Computed values

1. Cd3ZnS2Te2 (P3m1): DFT (r2SCAN) theoretical bandgap 0.55 eV
2. TlCaRhI₆ (P312): hybrid DFT (HSE06) theoretical bandgap 2.03 eV
3. AgGeSeS₂ (C2/m), -1.5% (001) biaxial strain: v2-sregTM theoretical bandgap 0.00 eV
4. K2GeCl6 (I4/m), +4.5% shear strain between [100] and [001]: hybrid DFT (HSE06) theoretical bandgap 3.37 eV